Computed values

compound, space group, functional, result
Ga3 S2 Se2, C2/m, r²SCAN, density 5.16 g/cm³; energy above competing phases 210 meV/atom; cohesive energy 3.32 eV/atom; states at Fermi level 0.18 per eV per atom
Mn6 O12 Sb1, R-3, r²SCAN, density 5.40 g/cm³; energy above competing phases 71 meV/atom; cohesive energy 4.86 eV/atom; states at Fermi level 0.19 per eV per atom
MgFeGe, P4/nmm, revTPSS, density 5.47 g/cm³; states at Fermi level 0.43 per eV per atom
Ge3 Mg2 O8, P63mc, r²SCAN, density 4.91 g/cm³; energy above competing phases 55 meV/atom; cohesive energy 5.08 eV/atom
Ga3 Y2, Cmcm, r²SCAN, density 5.81 g/cm³; energy above competing phases 0 meV/atom; cohesive energy 4.12 eV/atom; states at Fermi level 0.42 per eV per atom
As2 Mn1 O2 Sr2 Zn2, I4/mmm, r²SCAN, density 5.67 g/cm³; energy above competing phases 10 meV/atom; cohesive energy 3.91 eV/atom; states at Fermi level 0.06 per eV per atom
In2 Se1 Te2, Cc, r²SCAN+rVV10, density 5.52 g/cm³; energy above competing phases 11 meV/atom; cohesive energy 3.09 eV/atom
Mg2 P3 Sb1 Si2, C2, r²SCAN, density 2.90 g/cm³; energy above competing phases 66 meV/atom; cohesive energy 3.57 eV/atom
As1 Li1 Ni1 O4, Imma, r²SCAN+U, density 5.03 g/cm³; energy above competing phases 2 meV/atom
Cu1 O8 P2 Sr2, C2/m, r²SCAN+U, density 3.85 g/cm³; energy above competing phases -9 meV/atom
Fe1 Ni6, R-3, r²SCAN, density 9.05 g/cm³; energy above competing phases 29 meV/atom; cohesive energy 4.70 eV/atom; states at Fermi level 0.94 per eV per atom
Cd2 Fe1 O6 Sb1, R3, r²SCAN, density 6.70 g/cm³; energy above competing phases 8 meV/atom; cohesive energy 4.16 eV/atom
Cu2 Na1 Te2, P-3m1, LDA, density 6.14 g/cm³; energy above competing phases 13 meV/atom; states at Fermi level 0.49 per eV per atom
Ga1 Si1 Ta3, Pmc21, r²SCAN, density 13.29 g/cm³; energy above competing phases 28 meV/atom; cohesive energy 6.79 eV/atom; states at Fermi level 0.25 per eV per atom
Li4 O5 Te1, P-1, r²SCAN, density 4.29 g/cm³; energy above competing phases -45 meV/atom; cohesive energy 4.19 eV/atom
SbP2O7, P21/c, r²SCAN, density 3.69 g/cm³; energy above competing phases -11 meV/atom; cohesive energy 4.97 eV/atom
In1 Ni2 Tb2, Cmmm, r²SCAN, density 9.00 g/cm³; energy above competing phases -32 meV/atom; states at Fermi level 0.53 per eV per atom
O1 Ti5, C2/c, r²SCAN, density 4.75 g/cm³; energy above competing phases 12 meV/atom; cohesive energy 5.38 eV/atom; states at Fermi level 0.63 per eV per atom
Mn2 O6 Sc1, P-31m, r²SCAN, density 4.55 g/cm³; energy above competing phases 69 meV/atom; cohesive energy 5.42 eV/atom; states at Fermi level 0.67 per eV per atom
Bi8 Se3, R-3m, r²SCAN+rVV10, density 8.91 g/cm³; energy above competing phases 7 meV/atom; cohesive energy 2.78 eV/atom; states at Fermi level 0.06 per eV per atom
Mo1 O4 W1, P21/c, r²SCAN+U, density 8.11 g/cm³; energy above competing phases 38 meV/atom; states at Fermi level 0.08 per eV per atom
Be1 Bi1 P1 Si1, Cc, r²SCAN, density 5.41 g/cm³; energy above competing phases 205 meV/atom; cohesive energy 3.55 eV/atom
O6 Sr3 W1, P21/c, r²SCAN, density 6.11 g/cm³; energy above competing phases 6 meV/atom; cohesive energy 6.02 eV/atom
Hf1 Si4 Zr5, Amm2, r²SCAN, density 6.68 g/cm³; cohesive energy 6.26 eV/atom; states at Fermi level 0.74 per eV per atom
Ga3 Mg1 Sc5, P63/mcm, r²SCAN, density 4.22 g/cm³; energy above competing phases 7 meV/atom; cohesive energy 3.91 eV/atom; states at Fermi level 0.62 per eV per atom
Be1 Fe2, I4/mcm, r²SCAN, density 6.55 g/cm³; energy above competing phases 57 meV/atom; cohesive energy 4.44 eV/atom; states at Fermi level 0.50 per eV per atom
Mg1 Te4 Y2, Fd-3m, r²SCAN, density 4.80 g/cm³; energy above competing phases 10 meV/atom; cohesive energy 4.23 eV/atom
Mg1 Se3 Zn2, Cmc21, r²SCAN+rVV10, density 4.59 g/cm³; energy above competing phases 19 meV/atom; cohesive energy 3.24 eV/atom
F1 Nd1 Te1, P4/nmm, r²SCAN+rVV10, density 7.28 g/cm³; energy above competing phases 35 meV/atom
Cu1 Ga3 Ti5, P63/mcm, PBEsol, density 6.23 g/cm³; energy above competing phases 20 meV/atom; states at Fermi level 1.00 per eV per atom
GeSi7, I-43m, r²SCAN, density 2.73 g/cm³; energy above competing phases 4 meV/atom; cohesive energy 4.57 eV/atom
As1 Cd1 Ga1 S1, Pmm2, r²SCAN, density 4.97 g/cm³; cohesive energy 2.95 eV/atom